{"compound": "a-GeSe", "system": "reaction Ge-Se + H2 → Ge-H + H-Se of one molecule with one Ge-Se bond, Ge–Se site (2.4 Å, chosen for a low product energy), transition state: attacked Ge bonded to 4 Se, leaving Se to 2 Ge, angle 94° relative to the bond", "method": "r²SCAN+rVV10", "remark": "a learned potential made the glass", "net Bader charge of the germanium atom under attack [e]": 1.03, "Bader charge on the leaving Se atom [e]": -0.42, "net Bader charge on the reacting molecule's attacking H [e]": -0.28, "Bader charge of the transferred hydrogen [e]": 0.16}
{"compound": "zincblende InP", "space_group": "#216", "system": "complex of selenium at the phosphorus position and carbon at the phosphorus position, charge state 0", "method": "DFT (r2SCAN)", "remark": "such values missed their lab check, which had only other elements; one k-point can split like atoms by about 0.3 eV", "initial-state In 3d core-level binding energy shift relative to the pristine crystal for an atom 1.4 Å from the defect center [eV]": 0.07, "initial-state contribution to the In 3d XPS binding-energy shift from the pristine crystal, averaged over 2 atoms 3.0 Å from the defect centre [eV]": -0.23, "initial-state contribution to the In 3d XPS binding-energy shift from the pristine crystal, averaged over 2 atoms 3.4 Å from the defect centre [eV]": 0.33, "initial-state contribution to the P 2p XPS binding-energy shift from the pristine crystal, averaged over 2 atoms 3.6 Å from the defect centre [eV]": -0.01, "initial-state In 3d core-level binding energy shift relative to the pristine crystal for an atom 4.1 Å from the defect center [eV]": -0.26, "initial-state In 3d core-level binding energy shift relative to the pristine crystal for an atom 4.6 Å from the defect center [eV]": 0.40}
{"compound": "C2H2 adsorbed on the Al-terminated NiAl(100) surface", "method": "r²SCAN+rVV10//rev-vdW-DF2", "remark": "the same calculation in rev-vdW-DF2 missed its lab check", "Ead (negative = bound) [eV]": -3.21, "formation energy (reference species: CH4(g), H2(g)) [eV]": 1.70}
{"compound": "interstitial hydrogen close to the interface of nitridated SiO2 on the polar faces of 4H-SiC", "system": "4.7 Å into the 4H-SiC from interface 2, the C face, (000-1), of 4H-SiC against nitrided SiO2, bonded to 1 C at charge +1, bonded to 4 Si at charge -1", "method": "hybrid DFT (HSE06)", "remark": "one site in one model; this method missed its lab check", "isotropic H-1 hyperfine coupling constant of the atom with the largest spin density, charge state 0 [MHz]": 1051.1}
{"compound": "Rh(acac)(cod) adsorbed on Rh(211) precovered with 7.9 O per nm²", "system": "1.78 nm² cell, acac: acetylacetonate, cod: 1,5-cyclooctadiene", "method": "rev-vdW-DF2", "remark": "this method missed its lab check on clean surfaces; the surface itself rearranges; the clean surface was searched harder than the layer; it binds differently on the clean surface", "shift in adsorption energy vs. the clean surface (positive if weaker) [eV]": 1.86}
{"compound": "a Ge dangling bond (backed by two Si and one Ge) near the interface of SiO2 on relaxed Si0.25Ge0.75(001)", "system": "0.9 Å into the Si0.25Ge0.75 from interface 1, total charge 0, reaction: Ge-H + H2O → Ge-OH + H2", "method": "hybrid DFT (HSE06)", "remark": "one path at one site in one model; the reactants have a lower arrangement; not checked against measurements", "Ea (forward) [eV]": 1.85}
{"compound": "adsorbed H atom on the Si-terminated (10-12) surface of NbSi2 carrying 11.7 preadsorbed Si per nm²", "system": "simulation cell of 1.53 nm² in the surface plane", "method": "rev-vdW-DF2", "remark": "the layer has a lower arrangement that the search missed", "smallest bond length between H of the adsorbate and Si of the surface [Å]": 1.50}
{"compound": "BP", "space_group": "#216", "system": "tensile axis ∥ [100], all other σij = 0", "method": "DFT (PBEsol)", "remark": "the same calculation in r2SCAN missed its lab check; in r2SCAN an instability sets in before the peak", "ideal tensile strength (first maximum of the true stress) [GPa]": 70.0}
{"compound": "HfZrO4", "space_group": "Pc", "system": "C on O's site next to Si on Hf's site, polar orthorhombic phase, Hf and Zr in alternate (001) planes, charge -1, spin 1/2, on the O site with 2 Hf and 2 Zr at a mean 2.19 Å, about C1 symmetry, nucleus: C with 1 Si at 1.87 Å, 2 Zr at 2.33 to 2.44 Å and 1 Hf at 2.35 Å, part of the defect and with the most spin", "method": "hybrid DFT (HSE06)", "remark": "this charge is never the stable one", "smallest-magnitude principal value of the ¹³C hyperfine tensor [MHz]": -1.46, "principal ¹³C hyperfine coupling constant of intermediate magnitude [MHz]": -4.05, "largest-magnitude principal component of the carbon-13 HFC tensor [MHz]": 178, "core spin-polarisation contribution to the ¹³C Fermi contact term [MHz]": -70.4}
{"compound": "amorphous Ga-Zn oxide (Ga:Zn = 5:1)", "system": "H atom (neighbours Zn at 1.73 Å (which has 3 O), Ga at 1.81 Å (3 O); nearest O at 2.55 and 2.77 Å) at an O vacancy holding one H (charge 0; as H on metal; the missing O was bonded to 2 Ga and 1 Zn; nearest metals Ga at 1.6 Å, Ga at 1.9 Å, Zn at 2.3 Å, Ga at 3.0 Å and Ga at 3.3 Å)", "method": "HSE06 on r²SCAN geometries", "remark": "a learned potential made the glass; this form is never the stable one in HSE06", "spin-up minus spin-down s-electron count in the atomic PAW sphere [electrons]": 0.068}
{"compound": "SiO2/GaN structure with polar interfaces", "system": "Si atom (bonded to 3 O at 1.58 to 1.60 Å and 1 H at 1.60 Å; bonded to the added H; 1.9 Å into the amorphous SiO2 from the interface at the Ga face (0001) of GaN) at an O vacancy with added H (charge +1; 0.9 Å into the amorphous SiO2 from the interface at the Ga face (0001) of GaN) in a stack", "method": "r²SCAN ΔSCF on HSE06 geometries", "remark": "atoms' shifts narrowly missed their lab check; one small model of the interface; the frozen core made Si's shifts 12% too large in test molecules", "ΔEB(Si 2p) referenced to the average line position inside the a-SiO2 layer without the defect [eV]": 0.00}
{"compound": "Si(OH)3-N(CH3)SiH3 in water", "system": "dash indicates the target bond, before onset of attack", "method": "ωB97M-V/SMD//B3LYP-D4", "Si–N(leaving group) Wiberg bond index": 0.76, "intrinsic atomic orbital (IAO) charge on the Si center [e]": 1.90, "q_IAO(leaving N) [e]": -1.04, "HOMO eigenvalue [eV]": -9.445, "LUMO energy (may be a diffuse state) [eV]": 0.720}
{"compound": "gas-phase MoH(O)2Br + SiH4 ligand-exchange product complex before dissociation into MoH2(O)2 and SiH3Br", "system": "singlet spin state", "method": "ωB97M-V//ωB97X-D3(BJ)", "remark": "not checked against measurements", "ΔH(298 K) relative to separated reactants [kJ/mol]": 27.0}
{"compound": "amorphous ternary oxide containing indium and zinc in a mole ratio of 1 to 5", "system": "O atom (bonded to 2 In and 2 Zn; 3.28 Å from the defect) at two interstitial H from a split H2 (charge 0; as one H on metal and a hydroxyl; the metals nearest to either H are Zn at 1.6 Å, Zn at 2.4 Å, Zn at 2.5 Å, In at 2.6 Å and In at 2.7 Å)", "method": "DFT (r2SCAN)", "remark": "such values missed their lab check; a learned potential made the glass; includes a lasting rearrangement of the glass", "nuclear quadrupole coupling constant C_Q of ¹⁷O [MHz]": -3.11, "EFG asymmetry parameter η": 0.55}
{"compound": "bare W(110)", "system": "band of the antisymmetric deformation of CH3 bonded to N (the higher in wavenumber of 2 such; 2 modes per cell) at the reacting site after the step SiMe3(NMe2) → SiMe3* + NMe2*, 1.1 nm² cell", "method": "rev-vdW-DF2", "remark": "not checked against measurements; the product may have lower forms", "infrared band strength per cell for out-of-plane polarisation [km/mol]": 6.1}
{"compound": "wurtzite AlN", "space_group": "P63mc", "system": "Mg on Al's site next to Zn on Al's site, in its lowest form at each charge", "method": "DD-r²SCAN", "remark": "not checked against measurements", "minimum principal component of the elastic dipole tensor, charge state -1, Fermi level at the valence band maximum (positive for expansion) [eV]": 1.7, "middle of the three eigenvalues of the elastic dipole P, charge state q = -1, Fermi level pinned at the VBM, P > 0 for expansion [eV]": 18.1, "highest principal component of the elastic dipole tensor, P_max (charge state -1, Fermi level at the valence band maximum, positive for expansion of the host) [eV]": 18.4}
{"compound": "amorphous phase of In-Ga-Zn-O with 1:1:2 cation stoichiometry", "system": "O atom (bonded to 3 Zn at 1.83 to 1.91 Å), quenched sample no. 7, free of defects", "method": "r²SCAN with semicore states", "remark": "such values missed their lab check; a learned potential made the glass", "nuclear quadrupole coupling constant C_Q of ¹⁷O [MHz]": 4.05}
{"compound": "ferroelectric o-phase (Pca21) Hf0.5Zr0.5O2 (001) layer between two grounded Ta-terminated TaN (111) contacts", "system": "8 cation planes thick, ordered alloy, rock-salt TaN strained to fit the film, abrupt single-domain model, polarization counted from cubic fluorite, with 1/2 O added and 1/2 H added for each outermost cation at its top interface, polarized away from the top interface, at the interface that the polarization points toward", "method": "r²SCAN+rVV10", "remark": "not checked against measurements; an electrode reconstructed", "interface distance d from the film's terminal cations to the electrode's first atomic layer [Å]": 2.52, "out-of-plane buckling of the electrode's atomic layer adjacent to the film [Å]": 0.42, "areal charge density σ of the nearer electrode half from Bader analysis [e/nm²]": 1.37, "mean Bader charge on the outermost oxygen atoms of the film [e]": -1.32, "height of the film's outermost O atom relative to its last cation plane [Å]": 1.00}
{"compound": "TaN", "space_group": "#189", "system": "migration of the aluminum interstitial", "method": "PBEsol on r²SCAN geometries", "remark": "not checked against measurements; may not be converged with the cell's size; a lower path may be missing", "solution energy at the highest saddle point, relative to bulk Al [eV]": 9.74}
{"compound": "hydroxylated m-HfO2(001) with 7.6 bridging OH/nm²", "system": "band of the bend of OH bonded to two Hf (the 2nd highest in wavenumber of 3 such; 4 modes per cell), lateral cell size 1.1 nm²", "method": "rev-vdW-DF2", "remark": "not checked against measurements", "infrared band strength per cell for out-of-plane polarisation [km/mol]": 110}
{"compound": "amorphous Al2O3 surface with OH at an areal density of 7.2 nm⁻²", "system": "C atom (bonded to 2 H, N and C; one of 8 alike) of intact adsorbed Hf(NEt2)4, adsorption density 0.45 nm⁻²", "method": "HSE06 ΔSCF on r²SCAN+rVV10 geometries", "remark": "not checked against measurements; one small patch, and a learned potential made the glass; the surface is metastable, as it has a lower form; at best metastable, as a reacted form is lower", "core-level C 1s binding-energy shift (relative to C bonded to 2 H, N and C in gaseous Hf(NEt2)4, a mean over 8 such atoms) [eV]": -0.87}
{"compound": "Rh(CO)4···OH complex in the exit channel of the gas-phase abstraction reaction between RhH(CO)4 and atomic oxygen", "system": "triplet multiplicity", "method": "ωB97M-V//ωB97X-D3(BJ)", "remark": "not checked against measurements", "ΔH(298 K) relative to separated reactants [kJ/mol]": -227.7}
{"compound": "Si–Si bond oxidation in SiF3-SiH2F (Si cluster model) by aqueous HO2⁻", "system": "1 M etchant, +3 explicit H2O, multi-step oxidation", "method": "DLPNO-CCSD(T)/CBS//B3LYP-D4 plus ωB97M-V/SMD solvation", "remark": "this method missed its lab check", "relative free energy of the product complex (PC) at 25 °C, with the sum of the isolated reactants set to zero [kJ/mol]": -660.7}
{"compound": "an N vacancy with added Cl near the interface of pseudomorphic Al0.25Ga0.75N on GaN(0001)", "system": "1.6 Å into the GaN from interface 1, the Ga face, (0001), of GaN against Al0.25Ga0.75N", "method": "DFT (r2SCAN)", "remark": "one site in one model; not checked against measurements", "E_pass (vs. Cl2 molecules, EF at GaN midgap, exothermic if negative) [eV]": -1.38, "ΔE_pass for HCl → 1/2 H2 passivation (exothermic < 0), EF at midgap of GaN [eV]": -0.41}
{"compound": "gaseous ErC14H19O, the monomer of Er2(OtBu)2(C5H5)4", "system": "from the P21/c crystal, 2 f.u. per primitive cell", "method": "rev-vdW-DF2", "magnitude of the molecular dipole [D]": 0.21, "lowest vibrational frequency in the harmonic approximation [1/cm]": 4}
{"compound": "Pt interstitial in a-Si2N2O", "system": "q = 0, ensemble mean over amorphous models, lowest-energy site in each", "method": "r²SCAN+rVV10 on r²SCAN geometries", "remark": "not checked against measurements; a learned potential made the glass; the guest binds to a flaw of the glass in some cells", "heat of solution relative to bulk Pt [eV]": 1.36, "formation energy with μ_Pt set to the energy of an isolated Pt atom [eV]": -4.75}
{"compound": "Mg diffusion along the Σ5 (210)[001] symmetric tilt grain boundary in bcc Mo", "method": "DFT (PBEsol)", "remark": "the same calculation in r2SCAN missed its lab check; may depend on the cell's width", "Mg_Mo–V_Mo pair migration barrier along [001] [eV]": 2.36, "Mg_Mo–V_Mo pair migration barrier along [1-20] [eV]": 2.89, "Mg interstitial/interstitialcy migration energy, [1-20] direction [eV]": 1.91}
{"compound": "a-Na2Si2O5", "system": "one H2O molecule", "method": "PBE0-D3(BJ) on r²SCAN+rVV10 geometries", "remark": "not checked against measurements; a learned potential made the glass; for the intact gas, which may also react with the glass; in some cells one of the path's saddles is unconfirmed, so the barrier may be too low, or a lower path may be missing", "activation energy for permeation, from the gas phase to the top of the easiest path through the glass (median of 5 cells) [eV]": 0.24, "median diffusion barrier over 5 cells (highest point on the lowest-barrier path through the glass, relative to the lowest-energy site) [eV]": 1.38}
{"compound": "MgZnO2", "space_group": "#26", "system": "cerium at the magnesium position, ordered phase of the alloy", "method": "r²SCAN with HSE06 band edges", "remark": "less sure for a partly filled d or f shell; an unsure finite-size correction; the host's gap may be too narrow; not checked against measurements", "(+2/+1) thermodynamic transition level above the valence band edge [eV]": 2.10, "(+2/+1) thermodynamic transition level below the conduction band edge [eV]": 1.77}
{"compound": "the aqueous equilibrium [Ba(H2O)9]²⁺ + C10H12N2O8⁴⁻ ⇌ [Ba(C10H12N2O8)(H2O)2]²⁻ + 7 H2O", "system": "ligand, in any protonation state: ethylenediaminetetraacetate", "method": "ωB97M-V/SMD//B3LYP-D4 with 12 explicit outer waters", "remark": "this method missed its lab check; the method's mean absolute error on like measurements is 2.5 log units", "log stability constant (log₁₀ K) at 25 °C": 17.2, "ΔrG° at 25 °C [kJ/mol]": -98.3}
{"compound": "InGaZnO4", "system": "O knock-on, layered, ordered Ga/Zn sites, lattice constants b < a < c, 2 Ga + 2 Zn neighbours, 182 atoms, T = 0 K, PKA direction [1 -0.3 -0.75], 42° from the nearest bond direction, impact parameter 0.3 Å on the O atom 2.6 Å along the path, single run with E_PKA = 24.8 eV", "method": "r²SCAN molecular dynamics", "remark": "may be off, as a trajectory didn't conserve energy well", "PKA displacement at t = 311.69 fs [Å]": 0.23, "PKA displacement at t = 469.18 fs [Å]": 0.22}
{"compound": "hydroxylated wurtzite ZnO(0001) surface with 5.6 OH per nm² in bridge sites", "system": "Al atom (in AlCl2; bonded to 2 Cl, and to 2 O of the surface) of reacted AlCl3 (split into AlCl2 (on O and Zn) and Cl (on Zn)), adsorption density 0.92 nm⁻²", "method": "PBEsol ΔSCF on r²SCAN+rVV10 geometries", "remark": "its lab check passed, but had no case like this; the slab has an unscreened polarization field; the slab's own field lowers the top's lines by roughly 0.2 eV against the substrate's; its calibration, in a metal, may not carry over; other products may be lower", "Al 2p3/2 binding energy (referenced to the vacuum level of the adsorbate-free surface, calibrated to one measured line) [eV]": 77.69}